Calculated properties

AlGaN2 (P4/mmm, tetragonal) was studied in r2SCAN meta-GGA, where its cell volume per atom equals 8.8 Å³/atom.